Calculated properties

According to PBEsol+DMFT, the (100) facet of tetragonal ZrMn2P2 (I4/mmm, tetragonal) (5.7 Å thin film) has a largest lasting magnetic moment of any d shell in the paramagnetic regime of 1.831 Bohr magnetons, a largest instantaneous d-electron local moment of 2.554 Bohr magnetons and a quasiparticle mass enhancement of 2.846.
According to DFT (PBEsol), a Re_Ti center in tetragonal Ti2Ag (I4/mmm, tetragonal) (1/18 substitution) has a DOS near EF (about ±0.4 eV) of 0.903 states/eV per atom.
At the hybrid DFT (HSE06) level, a Ni_Co center in hexagonal WCo (P6_3/mmc, hexagonal) (1/18 substitution) shows a DOS near EF (about ±0.4 eV) of 0.556 states/eV per atom.
According to DFT (r2SCAN), the (100) facet of orthorhombic Pd2In (Pnma, orthorhombic) (8.4 Å thin film) has an average nearest-neighbour interatomic distance of 2.700 Å, a geometric slab thickness excluding atomic radii of 7.221 Å and a minimum distance between any two atoms of 2.646 Å.
At the DFT (r2SCAN) level, the (001) facet of orthorhombic MnPt3Cu (Cmcm, orthorhombic) (7.7 Å thin film) (remark: not the ground state) shows a calculated E_gap of 0.00 eV.
At the rSCAN level, a S_Se[0] center in a sheet of SnSSe (24-atom supercell) shows a VBM depth below vacuum of 6.78 eV.
According to DFT (PBEsol), monoclinic Ca4Mg (Cc, monoclinic) has a DOS near EF (about ±0.4 eV) of 1.199 states/eV per atom.
At the r²SCAN+D3(BJ)-ATM+SOC level, monoclinic Cu2Ag4Au2Al (Cm, monoclinic) (remark: doubtful: it includes the strain energy of another functional's geometry) shows a formation energy referenced to the Cm phases of Ag4Au4Al and Cu4Ag4Al of -10.06 meV atom⁻¹.